We ran HSE06-D3(BJ)//r2SCAN+rVV10 on the reaction O-[C5H13O2Si]* + Hf(NMe2)4 → O-Hf(NMe2)3* + [C5H13O2Si]NMe2 (Hf(NMe2)4 = tetrakis(dimethylamido)hafnium) at a full inhibitor layer of trimethoxy(propyl)silane (bound by Si(nPr)(OMe)3 + H* → SiC5H13O2* + CH4O; 2.8 per nm²) on amorphous SiO2 with 4.1 OH per nm² (1.45 nm² cell) (remark: not checked against measurements; one patch of a glass that a learned potential made; the slab has a lower form) and found that its E_TS relative to the separated reactants is 2.30 eV, its activation barrier from the adsorbed state is 3.02 eV, its energy of the adsorbed products relative to the separated reactants is 1.11 eV and its overall reaction energy, separated reactants to separated products is 0.16 eV.